trigonal Ba2SrAs2 (space group No. 164) / HSE06 / theoretical band gap Eg: 0.90 eV